{"compound": "BaSrIn4Bi4", "space_group": "P-3m1", "method": "PET-OMat-S (machine-learned potential)", "lowest optical phonon frequency at Γ (imaginary shown as negative) [cm^-1]": 18.27}
{"compound": "Fe2SeTe", "space_group": "P-3m1, no. 164", "method": "PET-OMat-S (machine-learned potential)", "lowest optical phonon frequency at Γ (imaginary shown as negative) [cm^-1]": 55.80}